Computed values

- AlGaSb$_2$(001) covered by TiC: r2SCAN interface energy 1.10 J/m²
- Cd$_2$SeTe(110) covered by HfNi$_2$Si$_2$: r2SCAN interface energy 1.01 J/m²
- H-terminated diamond(110) covered by Ru: r2SCAN interface energy 2.18 J/m²
- AuSn on GaP(001): r2SCAN interface energy 0.74 J/m²
- AlGaN$_2$(000$\bar{1}$) covered by Sm: r2SCAN interface energy -1.76 J/m²
- GaN(10$\bar{1}$0) covered by ZrZn: r2SCAN interface energy 0.00 J/m²
- 3C-SiC(001) covered by LaZn: r2SCAN interface energy 1.30 J/m²
- O-terminated diamond(001) covered by Hf$_3$Si$_2$: r2SCAN interface energy -5.30 J/m²
- BP(001) covered by α-FeSi$_2$: r2SCAN interface energy 2.41 J/m²
- ZnO(0001) covered by YPd$_3$: r2SCAN interface energy -1.21 J/m²
- ZrRu2 on AlGaN2(000-1): r2SCAN interface energy -1.20 J/m²
- Ti2Ga on InP(110): r2SCAN interface energy 0.23 J/m²
- 6H-SiC(0001) covered by IrSn: r2SCAN interface energy 1.25 J/m²
- β-Ga$_2$O$_3$(100) covered by YAu: r2SCAN interface energy -3.53 J/m²
- β-Ga$_2$O$_3$(001) covered by Hf$_2$Ni: r2SCAN interface energy -3.15 J/m²
- ZrTe3 on Si(110): r2SCAN interface energy 0.56 J/m²